Crystal, Symmetry, System, Method, Largest on-site spin moment [μB]
ZrNiGeAs, P4/nmm, 8 GPa, LDA, 0.000